Calculated properties

Task: estimate the r2SCAN meta-GGA result for BiP9 (space group P21/m).
Answer: volume 24.9 Å³/atom

Q: What does r2SCAN meta-GGA give for BaMg4Si2 (space group #136)?
A: The formation energy is -0.25 eV/atom.

Q: What does r2SCAN meta-GGA give for NaMgAlH6 (space group #163)?
A: The volume is 10.9 Å³/atom.

Q: What does r2SCAN meta-GGA give for Cu2AlBTe4 (space group #82)?
A: The ε_∞ (r2SCAN) is 9.87.

Task: estimate the HSE06 hybrid DFT result for Cs2SnO3 (cesium stannate) (space group #36).
Answer: calculated E_gap 3.72 eV

Task: estimate the r2SCAN meta-GGA result for ScMg3 (space group #217).
Answer: volume 23.1 Å³/atom

Q: What does the study of doping limits (r2SCAN, against HSE06's band edges) give for 2H-copper aluminum oxide (space group #194)?
A: The Fermi-level limit for hole doping, measured upward from the top of the valence band is -1.51 eV and the E_C − E_F at the n-type doping limit is 1.28 eV.

Task: estimate the r2SCAN+rVV10 result for BiAl3Te6 (space group #162).
Answer: crystallographic density D_x 5.28 g/cc, energy relative to competing phases 53 meV per atom and atomisation energy per atom 3.29 eV/atom

Q: What does r2SCAN meta-GGA give for the (100) surface of SiS2 (space group I-42d)?
A: The surface energy is 0.10 J/m^2.

Task: estimate the B3LYP result for Cu16Al16SiTe16S15 (space group #1) (nonmagnetic calculation).
Answer: formation energy -0.76 eV/atom

Q: What does SCAN give for Sr6Ti2V3O16 (space group #139)?
A: The calculated E_gap is 0.00 eV.

Task: estimate the band alignment in G0W0 (on r2SCAN's bands) result for a (0001) slab of In2SeS2 (space group #164) (remark: about 1.7 eV more on a face of like energy).
Answer: IP (G0W0, most stable surface) 6.32 eV and depth of the G0W0 quasiparticle conduction band edge below the vacuum level 4.36 eV

Q: What does r2SCAN meta-GGA give for a (-111) slab of Mg16Cd7Sb2Te23 (space group #1)?
A: The surface energy is 0.42 J/m^2.

Task: estimate the HSE06 hybrid DFT result for Mg3Al2P4 (space group #111).
Answer: calculated E_gap 1.56 eV

Task: estimate the RPBE result for a (110) slab of Zr3Ru4Bi (space group #229) (remark: on the ZrRu side of (110), next to Ru and Zr).
Answer: ΔE‡(N2* dissociation, RPBE) 0.72 eV, transition-state energy E_TS for dissociative adsorption of N2 with the RPBE functional 0.06 eV and E_ads(dissociated N2, adjacent fragments, RPBE) -1.19 eV

Task: estimate the r2SCAN meta-GGA result for the (110) surface of Si3P4 (space group I-42m).
Answer: surface energy 0.93 J/m^2